Computed values

Task: estimate the r2SCAN result for a Cu2Rh2Zn3(0001) slab (space group R-3m, #166) (6.0 Å film).
Answer: nearest-neighbor distance averaged over all atoms 2.438 Å, separation of the film's two opposite outermost atomic planes 4.734 Å and smallest interatomic separation 2.367 Å

Task: estimate the PBEsol result for Mo3Si4 (space group I4/mmm, #139).
Answer: density of states within about 0.4 eV of the Fermi energy 0.259 states/eV per atom

Q: What does HSE06 give for a CoCuS2(11-20) slab (space group R-3m, #166) (11.6 Å film)?
A: The computed band gap is 1.34 eV.

Q: What does DD-r2SCANH give for AlN3Sc2 (space group I4/mmm, #139)?
A: The computed band gap is 1.44 eV.

Task: estimate the r2SCAN result for V_{Sr}[0] (12-fold site) in Sr4Zn (space group Pm-3m, #221) (35-atom cell).
Answer: density of states within about 0.4 eV of the Fermi energy 1.258 states/eV per atom

Q: What does rev-vdW-DF2 give for Se substituting for P in In4PAs3 (space group Pm) (1 in 4) (remark: doubtful: it includes the strain energy of another functional's geometry)?
A: The ΔE_sub is -0.31 eV.

Q: What does r2SCAN give for RbNaMgCdBi2 (space group Pmm2)?
A: The volumetric mass density is 5.386 g/cm^3, the nearest-neighbor distance averaged over all atoms is 3.188 Å, the mean nearest-neighbour (NN) distance of magnesium for a coordination number of 4 is 3.016 Å and the mean nearest-neighbour (NN) distance of cadmium for a coordination number of 4 is 3.016 Å.

Task: estimate the GAM result for Ag_{Bi} in Au4BiInSb2 (space group I4/mmm, #139) (1 in 4) (remark: doubtful: it includes the strain energy of another functional's geometry).
Answer: ΔE_sub 0.38 eV

Task: estimate the rMS-RPBEl result for CuSc6Te2 (space group P-62m, #189).
Answer: volume per atom 22.4 Å3/atom

Task: estimate the PBEsol result for an O6SnV2(11-20) slab (space group P-31m, #162) (7.3 Å film).
Answer: specific surface energy 0.63 J/m^2

Task: estimate the r2SCAN+D3(BJ)-ATM result for a barium sulfate(100) slab (space group Pnma, #62) (13.3 Å film).
Answer: specific surface energy 0.76 J/m^2

Q: What does MACE-MPA-0 (machine-learned potential) give for La4Al3GaO12 (space group P-1)?
A: The E_form is -3.30 eV per atom.

Q: What does rev-vdW-DF2 give for H_{i}[0] in Ag2Cu3Pd4 (space group C2/m, #12) (36-atom cell, from the pure elements) (remark: doubtful: it includes the strain energy of another functional's geometry)?
A: The E_form is -0.05 eV.

Task: estimate the r2SCAN+rVV10 result for a Co5Se8(001) slab (space group F-43m, #216) (14.5 Å film).
Answer: density of states within about 0.2 eV of the Fermi energy 0.513 states/eV per atom

Q: What does r2SCAN+rVV10 give for A15 IrTi3 (space group Pm-3n, #223)?
A: The density of states within about 0.4 eV of the Fermi energy is 1.218 states/eV per atom.

Task: estimate the PBEsol result for V_{Au}[0] in AgAuSn (space group F-43m, #216) (24-atom cell).
Answer: density of states within about 0.4 eV of the Fermi energy 0.387 states/eV per atom